DFT results

| Formula | System | Theory | Remark | Result |
|---|---|---|---|---|
| O vacancy plus H close to the interface between Al2O3 and the (0001) face of GaN | 1.1 Å into amorphous Al2O3 from interface 1 (Ga face, (0001), of GaN) | HSE | one site in one model; the passivant doesn't stay bonded at the defect; this method missed its lab check | isotropic Ga-69 hyperfine coupling of the atom with the most spin (charge state +2) 1659.4 MHz |
| interstitial H near Si3N4 on polar GaN faces | Ga-face (0001) GaN against a-Si3N4, interface 1, 1.0 Å into the amorphous side, neighbours 1 N (charge +1) or 1 Si (charge -1) | HSE | one site in one model; the defect moves or rebonds away from this site; this method missed its lab check | isotropic Ga-69 hyperfine coupling of the atom with the most spin (charge state 0) 2332.0 MHz |
| V_In near the In0.5Ga0.5As/InP(001) interface, with the In0.5Ga0.5As pseudomorphic | 8.1 Å into the In0.5Ga0.5As from interface 1, site bonded to 4 As | HSE | one site in one model; the defect moves or rebonds away from this site; this method missed its lab check | isotropic Ga-69 hyperfine coupling of the atom with the most spin (charge state 0) 810.3 MHz |